* half-Heusler CdLiSb: derived from AFQMC on cohesion (with the RPA's size correction) electron correlation contribution to the cohesive energy 1.19 eV per atom
* CsLi$_{2}$Sb (cesium lithium antimonide) (Fm$\bar{3}$m, #225): derived from AFQMC on cohesion (with the RPA's size correction) electron correlation contribution to the cohesive energy 1.23 eV per atom
* Al$_{2}$BaSb$_{2}$O$_{7}$ (R32, #155): derived from AFQMC on cohesion (with the RPA's size correction) electron correlation contribution to the cohesive energy 1.98 eV per atom
* ordered Hg$_{0.75}$Cd$_{0.25}$S (I$\bar{4}$2m, #121): derived from AFQMC on cohesion (with the RPA's size correction) electron correlation contribution to the cohesive energy 1.20 eV per atom
* argutite (GeO$_{2}$): derived from AFQMC on cohesion (with the RPA's size correction) electron correlation contribution to the cohesive energy 2.23 eV per atom
* Li$_{2}$Cd$_{2}$O$_{3}$ (lithium cadmium oxide) (R$\bar{3}$m, #166): derived from AFQMC on cohesion (with the RPA's size correction) electron correlation contribution to the cohesive energy 1.57 eV per atom
* ordered Mg$_{0.5}$Cd$_{0.5}$O (R$\bar{3}$m, #166): derived from AFQMC on cohesion (with the RPA's size correction) electron correlation contribution to the cohesive energy 1.66 eV per atom
* Al$_{2}$ZnO$_{4}$ spinel: derived from AFQMC on cohesion (with the RPA's size correction) electron correlation contribution to the cohesive energy 1.79 eV per atom